Calculated properties

Crystal & Space group & Case & expt. & Method & Remark & Result \\
\hline
A-type lanthana & - & La-site Sn, total spin moment of 1 μB in the 0 charge state and 0 μB in the -1 charge state & - & HISS & one charge is never the lowest (negative U); this method missed its lab check & ε(0/-1) − E$_{v}$ 3.30 eV; E$_{c}$ − ε(0/-1) 2.59 eV \\
antimonselite (antimony triselenide) & - & Se-site Sn, Wyckoff position 4c, coordinated by 3 Sb at an average distance of 2.87 Å & - & DD-RSH-CAM & a charge may not be stable; a lower state may be missing & ε(0/-2) − E$_{v}$ 1.13 eV; E$_{c}$ − ε(0/-2) 0.24 eV \\
4H-silicon carbide & - & Si-site Be paired with Si-site Ga, energetically preferred configuration in each charge state & - & HSE06 & the spin is unsure; not checked against measurements & ε(0/-1) − E$_{v}$ 0.36 eV; rate of change with pressure of E$_{T}$ − E$_{V}$ for the (0/-1) level 1 meV/GPa; pressure coefficient of E$_{C}$ − ε(0/-1) 1 meV/GPa \\
α-aluminum oxide & - & Al-site vanadium, energetically preferred configuration in each charge state & - & r2SCAN & not checked against measurements & ε(0/-1) − E$_{v}$ 4.36 eV; rate of change with pressure of E$_{T}$ − E$_{V}$ for the (0/-1) level 17 meV/GPa; pressure coefficient of E$_{C}$ − ε(0/-1) 33 meV/GPa \\
tetragonal rutile tin dioxide & - & O-site S, spin state with total moment 0 μB for defect charge +6 and 1 μB for defect charge +5, metastable form of the defect at charge +5 & - & HISS & it has rearranged away from the named sites; one charge is never the lowest (negative U); the same atoms are lower as another defect; an unsure charge correction; this method missed its lab check & ε(+6/+5) − E$_{v}$ 2.48 eV; E$_{c}$ − ε(+6/+5) 1.57 eV \\
bixbyite indium(III) oxide & - & In-site Mo paired with a H interstitial, In site surrounded by 6 O atoms averaging 2.19 Å away, m$_{tot}$(q = +3) = 1 μB, m$_{tot}$(q = +2) = 2 μB & - & r2SCAN & the pair isn't bound at some charges; this method missed its lab check & ε(+3/+2) − E$_{v}$ 1.38 eV; E$_{c}$ − ε(+3/+2) 0.29 eV \\
paratellurite (tellurium dioxide) & - & Te-site Li & - & HSE06 & the host's gap may be too narrow & ε(-1/-3) − E$_{v}$ 1.41 eV; E$_{c}$ − ε(-1/-3) 2.78 eV \\
MgZn$_{7}$Se$_{8}$ & F$\bar{4}$3m & Mg-site K, ordered alloy & - & HSE06 & a charge may not be stable; the host's gap may be too narrow; not checked against measurements & ε(+1/0) − E$_{v}$ 0.58 eV; E$_{c}$ − ε(+1/0) 1.92 eV; ε(0/-1) − E$_{v}$ 0.68 eV; E$_{c}$ − ε(0/-1) 1.81 eV \\
Ga$_{7}$AlAs$_{8}$ & F$\bar{4}$3m & Ga-site Re, atomically ordered alloy, substitution at the 4a Wyckoff site, 4 neighbouring As atoms, average site–As distance 2.46 Å & - & G0W0 from r2SCAN + r2SCAN relaxation energies & spin-orbit coupling matters here, and is left out; less sure for a partly filled d or f shell; not converged with the cell's size; not checked against measurements & ε(+1/0) − E$_{v}$ 0.40 eV \\
cubic zinc selenide & - & Se-site P, energetically preferred configuration in each charge state & ZnSe (F-43m): defect level above the valence band = 85 meV (for P, acceptor, shallower of two listed levels) & HSE06 & not checked against measurements & ε(0/-1) − E$_{v}$ 0.36 eV; rate of change with pressure of E$_{T}$ − E$_{V}$ for the (0/-1) level -9 meV/GPa; pressure coefficient of E$_{C}$ − ε(0/-1) 81 meV/GPa \\
MgZnO2 & Pmc21 & Ru on Zn's site, an ordered alloy & - & HSE06 & less sure for a partly filled d or f shell; the host's gap may be too narrow & ε(+3/+2) − E$_{v}$ 0.38 eV; E$_{c}$ − ε(+3/+2) 3.48 eV; ε(+2/+1) − E$_{v}$ 1.95 eV; E$_{c}$ − ε(+2/+1) 1.92 eV; ε(+1/0) − E$_{v}$ 2.61 eV; E$_{c}$ − ε(+1/0) 1.25 eV \\
Rh interstitial in amorphous SiBCN with an H content of 8% & - & mean over the most stable site of each cell & - & PBEsol on r2SCAN geometries & not checked against measurements; the glass is a bond-switching model; the guest binds to a flaw of the glass in some cells; charge or spin leaves the guest in some cells; an electronic state is unsure; this method may prefer other sites & ε(+1/-1) − E$_{v}$ 1.05 eV \\
zircon-type hafnium silicate & - & Si-site B paired with Hf-site La, energetically preferred configuration in each charge state & - & HSE06 & the pair may not be bound; not checked against measurements & ε(-1/-2) − E$_{v}$ 1.84 eV; rate of change with pressure of E$_{T}$ − E$_{V}$ for the (-1/-2) level 6 meV/GPa; pressure coefficient of E$_{C}$ − ε(-1/-2) 18 meV/GPa \\
Al$_{2}$SbAs & P$\bar{4}$m2 & As-site H, ordered alloy & - & r2SCAN+rVV10 with HSE06 band edges & spin-orbit coupling matters here, and is left out; a lower state may be missing & ε(+2/0) − E$_{v}$ 0.37 eV; E$_{c}$ − ε(+2/0) 0.96 eV \\
monoclinic gallium(III) oxide & - & O-site C paired with a vacancy on the O sublattice, first O site 3-coordinate by Ga, mean 1.91 Å, second O site 4-coordinate by Ga, mean 2.01 Å, spin-only moments 1 μB (charge -1) and 0 μB (charge -2), charge -2 in a higher-lying local minimum & - & HISS & one charge is never the lowest (negative U); this method missed its lab check & ε(-1/-2) − E$_{v}$ 4.68 eV; E$_{c}$ − ε(-1/-2) 0.71 eV \\
single interstitial Ni atom in a-GeS$_{2}$ & - & mean over the most stable site of each cell & - & PBEsol on r2SCAN geometries & not checked against measurements; a learned potential made the glass; the guest binds to a flaw of the glass in some cells & ε(+2/0) − E$_{v}$ 0.13 eV; ε(0/-1) − E$_{v}$ 1.09 eV \\
zincblende gallium arsenide & F$\bar{4}$3m & Ga on the As site paired with Ga-site Zn, energetically preferred configuration in each charge state & - & HSE06 & the spin is unsure & ε(+1/0) − E$_{v}$ 0.10 eV; rate of change with pressure of E$_{T}$ − E$_{V}$ for the (+1/0) level -14 meV/GPa; pressure coefficient of E$_{C}$ − ε(+1/0) 131 meV/GPa \\
single interstitial Ru atom in a-TiSi$_{2}$O$_{6}$ & - & mean over the most stable site of each cell & - & PBEsol on r2SCAN geometries & not checked against measurements; a learned potential made the glass & ε(+3/+2) − E$_{v}$ 0.63 eV \\
rhombohedral antimony(III) telluride & - & Al interstitial & - & HSE06 & an unsure finite-size correction; a lower state may be missing; spin-orbit coupling matters here, and is left out; a charge may not be stable; this method missed its lab check & ε(+3/+1) − E$_{v}$ 0.14 eV \\
ferroelectric LiTaO3 & R3c & Rh on Ta's site & - & DD-RSH-CAM & less sure for a partly filled d or f shell & ε(-3/-4) − E$_{v}$ 5.89 eV; E$_{c}$ − ε(-3/-4) 0.66 eV \\
cuprite (copper(I) oxide) & - & O-site Cl paired with a vacancy on the Cu sublattice, energetically preferred configuration in each charge state & - & HSE06 & one charge would lose its carrier to a band; not checked against measurements & ε(0/-1) − E$_{v}$ 2.06 eV; rate of change with pressure of E$_{T}$ − E$_{V}$ for the (0/-1) level -58 meV/GPa; pressure coefficient of E$_{C}$ − ε(0/-1) 82 meV/GPa \\
Al7BN8 & Cm & interstitial Cr, an ordered alloy & - & r2SCAN with HSE06 band edges & a lower state may be missing; less sure for a partly filled d or f shell; a charge may not be stable; the host's gap may be too narrow & ε(-1/-2) − E$_{v}$ 4.51 eV; E$_{c}$ − ε(-1/-2) 0.58 eV; ε(-2/-3) − E$_{v}$ 4.52 eV; E$_{c}$ − ε(-2/-3) 0.56 eV \\
CuAu-I ordered InGaAs$_{2}$ & P$\bar{4}$m2 & As on the Ga site, total spin moment of 1 μB in the +1 charge state and 0 μB in the 0 charge state & - & DD-r2SCAN & - & ε(+1/0) − E$_{v}$ 0.54 eV; E$_{c}$ − ε(+1/0) 0.11 eV \\
Ta$_{3}$N$_{5}$ (tantalum(V) nitride) & Cmcm & Ta-site vanadium, 8f Wyckoff site, 6 N neighbours, mean distance 2.09 Å & - & r2SCAN with HSE06 band edges & less sure for a partly filled d or f shell; a charge may not be stable; this method missed its lab check & ε(0/-1) − E$_{v}$ 1.69 eV; E$_{c}$ − ε(0/-1) 0.58 eV; ε(-1/-2) − E$_{v}$ 1.88 eV; E$_{c}$ − ε(-1/-2) 0.39 eV \\
monoclinic ZrO2 & P21/c & Cu on Zr's site, net spin 0 μB at charge -1 and 1 μB at charge -2 & - & r2SCAN & the spin is unsure; this method missed its lab check & ε(-1/-2) − E$_{v}$ 1.23 eV; E$_{c}$ − ε(-1/-2) 2.92 eV \\
Si_Sn in free-standing puckered monolayer SnS & - & - & - & dielectric-dependent range-separated hybrid r2SCAN & the defect holds the carrier little better than the perfect sheet does; the same atoms are lower as another defect; one charge is never the lowest in HSE06 (negative U); such values missed their lab check & ε(0/-1) − E$_{v}$ 2.81 eV; E$_{c}$ − ε(0/-1) 0.27 eV; (0/-1) charge transition level relative to the vacuum level -2.86 eV \\
sinoite (disilicon dinitride oxide) & - & Si-site W & - & HSE06 & spin-orbit coupling matters here, and is left out; less sure for a partly filled d or f shell; the host's gap may be too narrow & ε(-2/-3) − E$_{v}$ 5.51 eV; E$_{c}$ − ε(-2/-3) 1.08 eV \\
tetragonal BTO & - & Ba-site Er & - & r2SCAN with HSE06 band edges + a hydrogenic model with r2SCAN's band mass & the perfect host is probably unstable at 0 K; the host's gap is unsure; this method missed its lab check; 4f levels left out & ε(+1/0) − E$_{v}$ 3.31 eV; E$_{c}$ − ε(+1/0) 0.00 eV \\
hexagonal gallium nitride & - & N-site As paired with Ga-site Ca, energetically preferred configuration in each charge state & - & HSE06 & its two charges lie on unlike sites or axes; not checked against measurements & ε(+1/0) − E$_{v}$ 0.76 eV; rate of change with pressure of E$_{T}$ − E$_{V}$ for the (+1/0) level 3 meV/GPa; pressure coefficient of E$_{C}$ − ε(+1/0) 35 meV/GPa \\
stibnite (antimony sulfide) & - & Sb-site Sc, Wyckoff position 4c, coordinated by 5 S at an average distance of 2.70 Å & - & r2SCAN+rVV10 with HSE06 band edges & less sure for a partly filled d or f shell & ε(+2/0) − E$_{v}$ 0.41 eV; E$_{c}$ − ε(+2/0) 1.42 eV; ε(0/-2) − E$_{v}$ 1.44 eV; E$_{c}$ − ε(0/-2) 0.39 eV \\
an extra Pt atom in hydrogenated amorphous silicon nitride (SiN:H) with 20% H & - & mean over cells' lowest sites & - & PBEsol on r2SCAN geometries & not checked against measurements; the glass is a bond-switching model; charge or spin leaves the guest in some cells; the guest binds to a flaw of the glass in some cells; this method may prefer other sites; inside a band & ε(+4/+3) − E$_{v}$ -0.71 eV \\
single interstitial Rh atom in a-AlN & - & mean over the most stable site of each cell & - & DD-PBE0 on r2SCAN geometries & not checked against measurements; a learned potential made the glass; charge or spin leaves the guest in some cells & ε(+2/+1) − E$_{v}$ 0.92 eV \\